compound & symmetry & system & functional & remark & result \\
\hline
ScSi$_{2}$NbO$_{8}$ & I-4, No. 82 & - & DFT-r2SCAN & without LO-TO splitting & top zone-centre optical mode 895 1/cm \\
Pt2Mo-type VNi$_{2}$ & - & (001) biaxial strain, ε = -2.4% & DFT-PBEsol & without LO-TO splitting & top zone-centre optical mode 300 1/cm \\
TiPtSSe$_{3}$ & P3m1, No. 156 & - & rVV10 & - & elastic constant C$_{33}$ 39.14 GPa; elastic constant C$_{44}$ 17.48 GPa; ν$_{H}$ 0.254 \\
SnGe$_{2}$N$_{4}$ & Imma, No. 74 & - & DFT (LDA) & - & hole conductivity effective mass (directional harmonic mean) 0.705 m0 \\
Te2Se & R3m & -3% biaxial strain in the (0001) plane, other dimensions held & MACE-MPA-0+D3(BJ) (machine-learned potential) & - & strain energy 15.78 meV/atom; average in-plane stress (tensile positive) -3.069 GPa \\
LuAgCuZn$_{3}$ & Amm2, No. 38 & - & DFT-r2SCAN & - & density of states within about 0.4 eV of the Fermi energy 0.390 states/eV per atom; highest Γ-point phonon frequency of the simulation cell 265.3 1/cm \\
BaTiAsPS$_{8}$ & P3, No. 143 & - & DFT-PBEsol & - & volume 21.6 Å3/atom \\
Cu2InAlTe4 & I-4 & - & DFT-PBEsol & - & elastic constant C$_{13}$ 44.45 GPa; elastic constant C$_{33}$ 72.77 GPa; elastic constant C$_{44}$ 31.12 GPa; ν$_{H}$ 0.314; v$_{L}$ (polycrystal) 3.845 km/s; polycrystalline shear wave velocity 2.001 km/s \\
HfSnGe$_{2}$O$_{8}$ & Imm2, No. 44 & - & DFT-PBEsol & - & hole conductivity effective mass (directional harmonic mean) 1.570 m0; isotropic shear modulus μ (Hill approximation) 97.92 GPa; VRH-averaged elastic modulus E 253.8 GPa; ν$_{H}$ 0.296; v$_{L}$ (polycrystal) 6.837 km/s \\
RbScGeCl6 & P312 & - & MACE-MPA-0 (machine-learned potential) & - & volume 33.0 Å3/atom \\
GaAl$_{4}$P$_{2}$As$_{3}$ & I-4m2, No. 119 & [110] axis strained by +1.5%, remaining dimensions unchanged & DFT (LDA) & - & strain energy 1.815 meV/atom; σ (uniaxial, tension positive) 1.810 GPa \\
half-Heusler ZrRhBi & - & - & BLYP & - & minimum optical phonon frequency ω$_{min}$ at the Γ point (imaginary modes negative) 146.5 1/cm \\
TaAl5 & Cm & - & r²SCAN+D3(BJ)+SOC & - & volume 15.8 Å3/atom \\
Ca2Mn4N2AsP & Amm2 & - & DFT-PBEsol & not the ground state & bulk elastic modulus 161 GPa \\
ZnGe & Cm, No. 8 & - & DFT-PBEsol & - & calculated band gap 0.00 eV \\
RbNaMg$_{2}$As$_{2}$ & P4mm, No. 99 & - & DFT-r2SCAN & doubtful & hole conductivity effective mass (directional harmonic mean) 0.656 m0 \\